Calculated properties

crystal  symmetry  method  ΔE_f [eV atom⁻¹]  experiment
Na2VIO7  No. 2  r2SCAN+U  -1.53  -
LiCrVF6 (lithium chromium vanadium fluoride)  No. 163  r2SCAN+U  -3.08  -
ZnVBrCl3  No. 26  r2SCAN+U  -1.31  -
KInSn2S6  C2/m  r2SCAN+rVV10  -0.78  -
Li2Mn2OTe2  No. 139  r2SCAN  -1.21  -
AgZn2InTe4 (silver zinc indium telluride)  No. 82  r2SCAN+rVV10  -0.42  -
W2ON2  No. 160  r2SCAN+rVV10  -0.83  -
KURuO6 (potassium uranium ruthenium oxide)  No. 216  r2SCAN+U  -2.21  -
LiNiF4 (lithium nickel fluoride)  No. 35  r2SCAN+U  -2.32  -
FeThI5Br  No. 1  r2SCAN+U+rVV10  -1.09  -
Ba3Fe2O6 (barium iron oxide)  No. 44  r2SCAN  -2.39  -
KCu3O4 (potassium copper oxide)  No. 123  HSE06  -0.82  -
PH2Cl2  R3m  r2SCAN+D4  -0.48  -
α-silver metavanadate  -  r2SCAN+rVV10  -1.86  -
intermetallic LaMnIn  No. 74  r2SCAN  -0.37  -
Mn3FeO8 (manganese iron oxide)  No. 65  r2SCAN+U  -1.67  -
Cs2NaAs7 (cesium sodium arsenide)  No. 4  r2SCAN+rVV10  -0.45  -
Ce2C3  I-43d  PBE  -0.25  formation enthalpy = -176.6 kJ/mol (cubic, 298 K)
FeZrOF5  No. 63  PBE  -2.92  -
BaPd2Sb2 (barium palladium antimonide)  No. 123  r2SCAN+rVV10  -0.77  -
Cs3I2Cl3  P4/mmm  r2SCAN  -1.69  -
Cs2KMg3P3 (cesium potassium magnesium phosphide)  No. 189  r2SCAN  -0.62  -
RbTlTe  P4/nmm  r2SCAN+rVV10  -0.76  -
BaAl2S4  Ama2  r2SCAN+rVV10  -1.72  -